First-principles data

formula, case, method, remark, result
isolated slab of 6 cation layers cleaved from bulk rutile SnO2 (P42/mnm) along the (101) plane, 1 O replaced by 2 Cl apiece on each surface per 27 Å² cell, r2SCAN+rVV10, not checked against measurements, "surface stress along the 4.75 Å cell edge (tensile positive) -1.28 N/m; surface stress f⊥ (perpendicular to the 4.75 Å cell edge, positive for tension) -0.24 N/m; absolute shear surface stress along the 4.75 Å lattice vector 0.00 N/m"
Cl2 on clean α-Al2O3(0001), "coverage 0.73 per nm², reacted: split into Cl (on O) and Cl (on Al), 1 Cl-Cl bond opened", ωB97M-V//r2SCAN+rVV10, not checked against measurements; other products may be lower, reactive adsorption energy from the gas (negative if exothermic) -0.92 eV
H interstitial defect in a low-density amorphous InGaZnO4 network (5.24 g cm⁻³), "simulation cell of 168 atoms, sample ID 5", DD-PBE0 + transition-state theory with r2SCAN prefactors, "a learned potential made the glass; the activation energy is too high, to judge by measurements", "activation energy of the defect's diffusivity at charge +1, 100 to 400 °C 1.13 eV; log10 of the diffusion pre-exponential factor D0 in cm²/s, charge state +1, 100 to 400 °C -1.7"
one F atom replacing one O atom in amorphous In-Ga-Zn oxide (In:Ga:Zn atomic ratio 2:1:2), "q = +1, fluoride, d(F–Ga) = 2.05 Å, d(F–Zn) = 2.07 Å, 2.13 Å", r2SCAN, a learned potential made the glass, highest harmonic wavenumber of the defect with the host atoms frozen 318 cm⁻¹; Bader charge q_Bader of that F -0.80 e
hydroxylated α-cristobalite SiO2(101) with 4.9 single silanols per nm², "reaction O-Sn(NMe2)3* + H2O → O-Sn(NMe2)2(OH)* + HNMe2 (co-reactant's ligand exchange; following O-H* + Sn(NMe2)4 → O-Sn(NMe2)3* + HNMe2; the grafted Sn is bonded to one O of the surface), A = 1.63 nm² per surface cell", transition-state theory on r2SCAN+rVV10, this method missed its lab check on barriers; a barrierless path may exist; a lower path may exist; the products lie above the transition state, "log10 k (s⁻¹) for barrier crossing from the adsorbed state, 100 °C 10.5; log10 k (s⁻¹) for barrier crossing from the adsorbed state, 200 °C 10.7; log10 k (s⁻¹) for barrier crossing from the adsorbed state, 300 °C 10.9; log10 k (s⁻¹) for barrier crossing from the adsorbed state, 400 °C 11.0"
wurtzite BeO doped with 41.7% Mg on the cation sites, "0 GPa, Be28Mg20O48 quasirandom supercell, single configuration, one polar domain", LDA, not checked against measurements, elastic stiffness C11 244 GPa; elastic stiffness C12 115 GPa; elastic stiffness C13 121 GPa; elastic stiffness C33 222 GPa; elastic stiffness C44 85 GPa
a C dangling bond (backed by three Si) with added SH near the interface of SiO2 on the polar faces of 4H-SiC, "0.9 Å into the 4H-SiC from interface 2, the C face, (000-1), of 4H-SiC against SiO2", HSE06, "one site in one model; the site was built around H, so may be tight; a lower structure may be missing; not checked against measurements", "passivation reaction energy (negative if exothermic) exchanging atoms with orthorhombic S8 and H2 molecules (Fermi level at mid-gap of 4H-SiC) -0.33 eV; passivation reaction energy (negative if exothermic) from H2S, releasing 1/2 H2 (Fermi level at mid-gap of 4H-SiC) 0.10 eV"
CH2* → CH* + H* over Ir(111) with a CH precoverage of 7.8 per nm², in-plane cell area 1.03 nm², optB88-vdW//rev-vdW-DF2, the same calculation in rev-vdW-DF2 missed its lab check on clean surfaces' barriers; the clean surface's value is doubtful, "change in apparent activation energy relative to the clean surface, both measured from the gas phase 0.58 eV"
pristine Mo(110), "adsorbed product of the step BH3 → BH2* + H*, adsorbate coverage of 0.89 per nm²", r2SCAN on r2SCAN+rVV10 geometries, the product may have lower forms, work function with the adsorbate present 4.55 eV
an isolated pair of neutral Cl and W atoms, "lowest electronic state found, the interaction energy over the bare nuclei's repulsion", scalar-relativistic r2SCAN, not checked against measurements, φ(r = 0.3 Å) 0.122; φ(r = 0.35 Å) 0.0947; φ(r = 0.4 Å) 0.0749; φ(r = 0.45 Å) 0.0593; φ(r = 0.5 Å) 0.0472; φ(r = 0.6 Å) 0.0311
bare AlN(10-10), "band of the rock of CH3 bonded to Si (mixed with the rock of CH3 bonded to Al and Si; the 2nd highest in wavenumber of 3 such; 2 modes per cell) at the reacting site after the step SiMe3(NMe2) → SiMe3* + NMe2*, 0.9 nm² cell", r2SCAN+rVV10, not checked against measurements; the product may have lower forms, IR intensity per cell from the dynamic dipole normal to the surface 0.6 km/mol
the product complex of the gas-phase protolysis CoCp2 + CH3OH → Co(CH3O)Cp + CpH, doublet, ωB97X-D3(BJ), -, d(H–C) for the bond formed by the reaction 1.10 angstrom; Mayer bond order for the hydrogen–carbon bond established in the course of the reaction 0.92